Calculated properties

Calculations on in-plane diffusion of Si in the Σ3 (111)/[1-10] symmetric tilt GB of BCC Mo with RPBE (remark: the same calculation in r2SCAN missed its lab check) yield a segregation energy from its most stable site in bulk Mo (negative if bound) of -0.86 eV.